Calculated properties

crystal  system  theory  remark  result
amorphous In-Ga oxide (In:Ga = 1:5)  O atom (bonded to 3 Ga at 1.81 to 1.91 Å), defect-free, quenched sample 6  LAK on r2SCAN geometries  such values missed their lab check; a learned potential made the glass  quadrupole coupling C_Q of ¹⁷O 4.54 MHz
amorphous In-Ga-Zn-O (In:Ga:Zn = 1:4:1)  O atom (bonded to 1 In, 1 Ga and 2 Zn; 3.32 Å from the defect) at an O vacancy holding one H (charge -1; as H on metal; the missing O was bonded to 2 Ga; nearest metals Ga at 1.9 Å, Ga at 2.3 Å, Zn at 2.6 Å, Ga at 2.9 Å and Zn at 3.0 Å)  LAK on r2SCAN geometries  such values missed their lab check; a learned potential made the glass; metals trap two of the electrons, and in HSE06 such forms are almost never as stable as charge +1; the sign means little, as η is near 1  quadrupole coupling C_Q of ¹⁷O 2.12 MHz
amorphous In-Ga-Zn oxide (In:Ga:Zn = 3:2:1)  O atom (bonded to 4 In; 3.02 Å from the defect) at an O vacancy holding one H (charge +1; as H on metal; the missing O was bonded to 2 In and 1 Ga; nearest metals Ga at 1.8 Å, In at 2.2 Å, In at 2.3 Å, In at 3.6 Å and Ga at 3.7 Å)  r²SCAN  such values missed their lab check; a learned potential made the glass  quadrupole coupling C_Q of ¹⁷O 1.32 MHz; field-gradient asymmetry η 0.84
amorphous In-Ga-Zn-O (In:Ga:Zn = 2:1:3)  O atom (bonded to 4 Zn; 3.35 Å from the defect) at interstitial H (charge +1; as a hydroxyl; nearest metals Ga at 2.4 Å, In at 2.5 Å, Zn at 2.6 Å, Zn at 2.7 Å and In at 3.2 Å)  HSE06 on r2SCAN geometries  such values missed their lab check; a learned potential made the glass; includes a lasting rearrangement of the glass  quadrupole coupling C_Q of ¹⁷O 1.60 MHz
amorphous In-Zn oxide (In:Zn = 1:2)  O atom (bonded to 1 In and 3 Zn at 1.94 to 2.11 Å), defect-free, quenched sample 6  r2SCAN with semicore states  such values missed their lab check; a learned potential made the glass  quadrupole coupling C_Q of ¹⁷O 1.66 MHz
Ga-Zn-O in the amorphous phase (Ga:Zn at. ratio 5:1)  O atom (bonded to 3 Ga; to 4 Ga without the defect; 2.93 Å from the defect) at an O vacancy with one H 2.1 Å away (charge -1; as H on metal; the missing O was bonded to 3 Ga; the metals nearest to the vacant site are Ga at 1.5 Å, Ga at 1.7 Å, Ga at 2.5 Å, Ga at 3.5 Å and Zn at 3.5 Å)  r²SCAN  such values missed their lab check; a learned potential made the glass; metals trap two of the electrons  quadrupole coupling C_Q of ¹⁷O 3.94 MHz; field-gradient asymmetry η 0.26
In-Ga-O in the amorphous phase (In:Ga at. ratio 1:2)  O atom (bonded to 3 Ga at 1.84 to 1.90 Å), quenched, defect-free, sample ID 7  LAK on r2SCAN geometries  such values missed their lab check; a learned potential made the glass  quadrupole coupling C_Q of ¹⁷O 5.76 MHz
In-Ga-O in the amorphous phase (In:Ga at. ratio 1:1)  O atom (bonded to 2 In and 1 Ga at 1.89 to 2.13 Å), quenched, defect-free, sample ID 8  r2SCAN with semicore states  such values missed their lab check; a learned potential made the glass  quadrupole coupling C_Q of ¹⁷O 3.24 MHz
In-Zn-O in the amorphous phase (In:Zn at. ratio 1:1)  O atom (bonded to 1 In and 3 Zn at 1.96 to 2.14 Å), quenched, defect-free, sample ID 5  r2SCAN with semicore states  such values missed their lab check; a learned potential made the glass  quadrupole coupling C_Q of ¹⁷O -1.83 MHz
In2O3 in the amorphous phase  O atom (of a hydroxyl; neighbours In at 2.11 Å (which has 6 O), In at 2.20 Å (6 O), In at 2.33 Å (6 O); H at 0.974 Å; 0.97 Å from the defect) at interstitial H (charge +1; as a hydroxyl; nearest metals In at 2.5 Å, In at 2.6 Å, In at 2.6 Å, In at 3.0 Å and In at 3.4 Å)  LAK on r2SCAN geometries  such values missed their lab check; a learned potential made the glass  quadrupole coupling C_Q of ¹⁷O -6.21 MHz; field-gradient asymmetry η 0.30
Ga-Zn-O in the amorphous phase (Ga:Zn at. ratio 1:5)  O atom (bonded to 1 Ga and 3 Zn at 1.91 to 2.08 Å), quenched, defect-free, sample ID 6  r2SCAN with semicore states  such values missed their lab check; a learned potential made the glass  quadrupole coupling C_Q of ¹⁷O -3.34 MHz
In-Ga-O in the amorphous phase (In:Ga at. ratio 2:1)  O atom (bonded to 1 In and 2 Ga at 1.82 to 2.16 Å), quenched, defect-free, sample ID 5  LAK on r2SCAN geometries  such values missed their lab check; a learned potential made the glass  quadrupole coupling C_Q of ¹⁷O 5.27 MHz